We ran DFT-PBE on In3GaAl2N6 (space group Cm) (+1% biaxial strain in the (100) plane) and found that its effective mass of electrons is 0.12 m_e.

When ordered ZnS₀.₂Se₀.₈ (space group #160) (-0.5% biaxial strain in the (0001) plane) is calculated with DFT-PBEsol, the effective mass of electrons is 0.11 m_e.

We ran DFT-PBEsol on Ba₂FeTaO₆ (space group #225) (remark: doubtful: the gap is so narrow that the bands may be inverted) and found that its effective mass of electrons is 0.67 m_e.

When Pb2BiNbO6 (space group Pmm2) is calculated with DFT-PBEsol, the effective mass of electrons is 0.55 m_e.

We ran DFT-PBEsol on Tl₂InI₃ (space group #65) (at 3 GPa) (remark: doubtful: the gap is so narrow that the bands may be inverted) and found that its effective mass of electrons is 0.24 m_e.

We ran AM05 on ordered Ge₀.₅Si₂.₅N₄ (space group #6) (remark: doubtful) and found that its effective mass of electrons is 0.52 m_e.

We ran DFT-PBEsol on BaSnGe3O9 (space group P-6c2) (at 4 GPa) and found that its effective mass of electrons is 0.38 m_e.

We ran DFT-PBE on ordered CdIn₀.₅Al₁.₅O₄ (space group #8) (+4.5% biaxial strain in the (001) plane, other dimensions held) and found that its effective mass of electrons is 0.22 m_e.

We ran DFT-PBE on TiGeSi₄N₈ (space group #82) (remark: doubtful) and found that its effective mass of electrons is 3.58 m_e.

When Sn3SiO8 (space group R-3) (+3% uniaxial strain along [11-20], other dimensions held) is calculated with DFT (r2SCAN), the effective mass of electrons is 0.19 m_e.

We ran PBE+D3+U on CdZnS2 (space group P3m1) and found that its effective mass of electrons is 0.16 m_e.

We ran DFT (r2SCAN) on SrPbSn₂O₆ (space group #123) and found that its effective mass of electrons is 0.23 m_e.

When ordered CsAl₀.₅Ga₀.₅S₂ (space group #5) (-1.2% biaxial strain in the (001) plane) is calculated with rev-vdW-DF2, the effective mass of electrons is 0.37 m_e.

We ran DFT (LDA) on ordered HfS₀.₅Se₁.₅ (space group #156) (remark: doubtful: the gap is so narrow that the bands may be inverted) and found that its effective mass of electrons is 0.40 m_e.

When PbZrN₂ (space group #129) is calculated with DFT (r2SCAN), the effective mass of electrons is 0.24 m_e.

We ran DFT (r2SCAN) on SnGe2Se2Te (space group P3m1) and found that its effective mass of electrons is 0.33 m_e.